Calculations on 4H-SiC (P63mc) with a substitutional Se concentration of 1.3×10²¹/cm³ (2.78% of C lattice sites) (periodic array of neutral dopants, site beside 4 Si (hexagonal), at the undoped r2SCAN lattice, lowest competing form, moved to the site beside 4 Si (quasi-cubic), site symmetry m) with r2SCAN (remark: not checked against measurements) yield an energy relative to the preferred form with site symmetry m of 0.22 eV, a mean nearest-neighbour distance of selenium of 2.287 Å, a min. NN distance of Se of 2.233 Å, a longest bond length around Se of 2.441 Å and a Se offset from the regular lattice position of 0.12 Å. Calculations on Te-doped 4H-SiC (P6₃mc, 0.781% of C sites substituted, 3.8×10²⁰ cm⁻³) (periodic array of neutral dopants, site beside 4 Si (hexagonal), at the undoped r2SCAN lattice, second-lowest competing form, site symmetry 3m) with r2SCAN (remark: not checked against measurements) yield an energy relative to the preferred form with site symmetry m of 0.20 eV, a mean nearest-neighbour distance of tellurium of 2.372 Å, a min. NN distance of Te of 2.361 Å, a longest bond length around Te of 2.375 Å and a Te offset from the regular lattice position of 0.05 Å.